DFT results

Crystal; Case; Functional; Remark; net number of Ru atoms deposited per unit area per cycle at 200 °C [atoms/nm²]
ruthenium deposition on Ru(0001) by thermal ALD cycles of a CpRu(CO)2(CH2CH3) dose, exposure to O2 and a final H2 step; doses: 10 Pa for 2 s then 100 Pa for 10 s then 100 Pa for 10 s, with 5 s purges; a mean-field microkinetic model on r2SCAN+rVV10//rev-vdW-DF2 (worse than guessing on published processes); "this model missed its lab check; the model has no sink for the precursor's carbon, so any that stays limits growth; no growth of Ru, with solid C favoured; that may be false, as this functional puts deposition too far uphill"; 0.00